vacancy-ordered double perovskite Rb2TiCl6 [Fm-3m], (111) surface, 5.9 Å film by HSEsol => theoretical energy gap 3.59 eV
body-centered cubic Mo, (111)-oriented surface, 4.5 Å thick layer by revPBE => theoretical energy gap 0.00 eV; vs experiment: bulk Mo (Im-3m): band gap = 0 eV (a metal, no gap)
rh-In2O3, (0001)-oriented surface, 4.9 Å thick layer by HSE06@PBE => theoretical energy gap 2.54 eV; vs experiment: bulk In2O3 (corundum (α), R-3c): optical gap = 3.7 eV
KGaF4 [I-4m2], (100) surface, 11.2 Å film by DFT-HSE06 (remark: doubtful: the result may owe much to the strain of another method's geometry) => theoretical energy gap 7.26 eV